{"formula": "MgZn5Se6", "sg": "P3m1, no. 156", "xc": "AM05", "hole mass (harmonic mean over directions) [m_e]": 0.303}
{"formula": "SrCaMg4P2As2", "sg": "Cm, no. 8", "xc": "MS1", "hole mass (harmonic mean over directions) [m_e]": 0.351, "energy of mixing from CaMg2PAs and SrMg2PAs in the P3m1 structure [meV/atom]": 5.017}
{"formula": "RaSnO3", "sg": "Pm-3m, no. 221", "xc": "PBEsol", "remark": "doubtful: two programs disagree under PBEsol", "hole mass (harmonic mean over directions) [m_e]": 1.034}
{"formula": "RbRhS2", "sg": "P-3m1, no. 164", "xc": "PBEsol", "hole mass (harmonic mean over directions) [m_e]": 1.212, "shear modulus (Hill average) [GPa]": 37.16, "Young's modulus (Hill average) [GPa]": 95.06, "elastic constant C11 [GPa]": 135.6, "elastic constant C12 [GPa]": 51.05}
{"formula": "FrBiCl6", "sg": "R-3, no. 148", "xc": "PBEsol", "remark": "doubtful", "hole mass (harmonic mean over directions) [m_e]": 3.065}
{"formula": "PbHgBr2I2", "sg": "C2/m, no. 12", "xc": "r2SCAN+rVV10", "remark": "doubtful", "hole mass (harmonic mean over directions) [m_e]": 0.692}
{"formula": "KHClI", "sg": "Pm, no. 6", "xc": "HSE06", "remark": "doubtful", "hole mass (harmonic mean over directions) [m_e]": 1.405}
{"formula": "KRbLaYTe2S2", "sg": "P2/m, no. 10", "xc": "EV93", "hole mass (harmonic mean over directions) [m_e]": 0.487}
{"formula": "GaWO4F", "sg": "P4/nmm, no. 129", "xc": "r2SCAN", "hole mass (harmonic mean over directions) [m_e]": 2.199, "highest zone-centre vibration of the computed cell [cm⁻¹]": 1035}
{"formula": "LuTaO4", "sg": "I41/a", "xc": "PBEsol", "hole mass (harmonic mean over directions) [m_e]": 1.885, "highest zone-centre vibration of the computed cell [cm⁻¹]": 797.4}
{"formula": "MgAl2Se4", "sg": "Cccm", "xc": "r2SCAN", "remark": "doubtful", "hole mass (harmonic mean over directions) [m_e]": 0.791}
{"formula": "CsNaSe", "sg": "P-6m2, no. 187", "xc": "r2SCAN", "hole mass (harmonic mean over directions) [m_e]": 0.820}